Within LAK, a V_F^0 center in RbNaF2 (rubidium sodium fluoride) (R-3m, rhombohedral) (28-atom cell, from the pure elements) (remark: doubtful: it includes the strain energy of another functional's geometry) is found to have a defect formation enthalpy ΔHf of 6.7 eV. A F_i^0 center in orthorhombic lanthanum dititanate (Cmc21, orthorhombic) (44-atom cell, from the pure elements) was studied in SevenNet-0 (machine-learned potential), where its defect formation enthalpy ΔHf equals -1.5 eV. A neutral As vacancy in Ga4As3P (P-43m) (32-atom cell, from the pure elements) was studied in PBE+D3 (remark: doubtful: it includes the strain energy of another functional's geometry), where its defect formation enthalpy ΔHf equals 3.0 eV. A Li_Hg^0 center in Li4Na2HgPb intermetallic (P4/mmm, tetragonal) (32-atom cell, from the pure elements) was studied in PET-OMat-S (machine-learned potential), where its defect formation enthalpy ΔHf equals 1.0 eV. A neutral S-on-Sn antisite in Sn2PtS6 (P-3m1) (36-atom cell, from the pure elements) was studied in PET-OMat-S+D3(BJ) (machine-learned potential), where its defect formation enthalpy ΔHf equals 2.7 eV. Within MACE-MPA-0 (machine-learned potential), a V_Si^0 center (site 1 of 3) in Sn2Si3Ge5 (Cm, monoclinic) (30-atom cell, from the pure elements) is found to have a defect formation enthalpy ΔHf of 0.1 eV. Within PBEsol, a V_C^0 center in ZnCdC2O6 (R-3, rhombohedral) (40-atom cell, from the pure elements) (remark: doubtful: the cell isn't fully relaxed) is found to have a defect formation enthalpy ΔHf of 9.9 eV. Within PBE, a V_O^0 center (4-fold site) in Rb2Hf2O5 (rubidium hafnium oxide) (P4/mmm, tetragonal) (36-atom cell, from the pure elements) is found to have a defect formation enthalpy ΔHf of 6.1 eV. A Te_Pt^0 center (next to 1 S, 3 Se and 2 Te) in Pt2SSe2Te (Cm, monoclinic) (36-atom cell, from the pure elements) was studied in PET-MAD-S 1.6 (machine-learned potential) (remark: doubtful: it relaxed to a cell whose proportions differ from the given one's by over 8%), where its defect formation enthalpy ΔHf equals 2.0 eV. Within MS2, a neutral Y vacancy in YGaAl2N4 (P-42m) (32-atom cell, from the pure elements) (remark: doubtful: it includes the strain energy of another functional's geometry) is found to have a defect formation enthalpy ΔHf of 7.2 eV. A V_P^0 center in GaAlP2 (gallium aluminum phosphide) (P-4m2, tetragonal) (32-atom cell, from the pure elements) was studied in PBE, where its defect formation enthalpy ΔHf equals 3.9 eV. A C_Si^0 center (next to 4 Ge) in Si4CGe3 (Amm2, orthorhombic) (32-atom cell, from the pure elements) was studied in LDA (remark: doubtful: it includes the strain energy of another functional's geometry), where its defect formation enthalpy ΔHf equals 1.6 eV. A P_Al^0 center (next to 1 As and 3 P) in Ga3Al2PAs4 (Cm, monoclinic) (30-atom cell, from the pure elements) was studied in r2SCAN, where its defect formation enthalpy ΔHf equals 3.3 eV. A neutral Te vacancy (next to 1 Cd and 3 Zn) in MgCdZnTe3 (P3m1) (24-atom cell, from the pure elements) was studied in MACE-MPA-0 (machine-learned potential), where its defect formation enthalpy ΔHf equals 2.6 eV. Within PET-OMat-S (machine-learned potential), a V_In^0 center (site 1 of 3) in In7PAs6 (R3, rhombohedral) (28-atom cell, from the pure elements) is found to have a defect formation enthalpy ΔHf of 3.3 eV. An Ir_In^0 center (11-fold site) in LaIrIn5 intermetallic (P4/mmm, tetragonal) (28-atom cell, from the pure elements) was studied in PET-MAD-S 1.6 (machine-learned potential), where its defect formation enthalpy ΔHf equals 1.6 eV.